{"formula": "ReMo2Mn", "sg": "F-43m", "xc": "DFT (PBEsol)", "remark": "not the ground state", "frequency of the lowest Γ-point optical mode (negative values denote imaginary frequencies) [cm-1]": 104.7}
{"formula": "In3GaAs2NSb", "sg": "Cm, no. 8", "xc": "rVV10", "remark": "doubtful: it includes the strain energy of another functional's geometry", "alloy formation enthalpy from the Cm parent compounds In3GaAs3Sb and In3GaN3Sb [meV atom⁻¹]": 109.6}
{"formula": "Cu2CdGeS2Se2", "sg": "Fmm2", "xc": "HSE06 hybrid DFT", "frequency of the lowest Γ-point optical mode (negative values denote imaginary frequencies) [cm-1]": 55.07}
{"formula": "GaIn4P2As3", "sg": "Imm2, no. 44", "case": "ε_biax = +3% in the (001) plane", "xc": "r2SCAN meta-GGA", "frequency of the lowest Γ-point optical mode (negative values denote imaginary frequencies) [cm-1]": 48.64}
{"formula": "IrBiS", "sg": "Pca21, no. 29", "xc": "DD-r2SCANH", "computed band gap [eV]": 1.07}
{"formula": "Nb5Mo", "sg": "Cmmm, no. 65", "xc": "HSE06 hybrid DFT", "remark": "without LO-TO splitting", "top zone-centre optical mode [cm-1]": 245}
{"formula": "Ni2CuAl2", "sg": "P3m1, no. 156", "xc": "HSE06 hybrid DFT", "frequency of the lowest Γ-point optical mode (negative values denote imaginary frequencies) [cm-1]": 143.2}
{"formula": "CaLaCu2As2", "sg": "P-3m1, no. 164", "xc": "r2SCAN meta-GGA", "resistivity ρ at 300 K [μΩ-cm]": 71.5}